* L12 trinickel silicide: PBEsol (remark: without LO-TO splitting) ω_max(Γ) 339 cm⁻¹
* MgZnO2 (P-4m2), at 4 GPa: PBEsol (remark: without LO-TO splitting) ω_max(Γ) 566 cm⁻¹
* ZrSiN2O (Cc), on the lattice of GeSiN2O: MACE-MPA-0 (machine-learned potential) (remark: without LO-TO splitting) ω_max(Γ) 1125 cm⁻¹
* Na2SiO3 (disodium metasilicate) (Cmc2_1), (010) plane strained biaxially by -1%: PBEsol (remark: without LO-TO splitting) ω_max(Γ) 1000 cm⁻¹